First-principles data

## clean NiAl(110) vs. a-SiO2 with 4.1 OH/nm², initial uptake of MoCl5 with no inhibitor, precursor partial pressure 10 Pa
transition-state theory on r2SCAN+rVV10 (no better than guessing on published processes) results
remark: this method missed its lab check on sticking probabilities; first steps on ideal surfaces, not a film's selectivity; one patch of a glass that a learned potential made; the slab has a lower form; this approach missed its lab check on selectivity; uptake on NiAl(110) may be too high; uptake on SiO2 may be too low
lg of the uptake rate on NiAl(110) relative to that on SiO2, at 250 °C: 1.0
lg of the uptake rate on NiAl(110) relative to that on SiO2, at 400 °C: 1.8
lg of the uptake rate on NiAl(110) relative to that on SiO2, at 550 °C: 2.2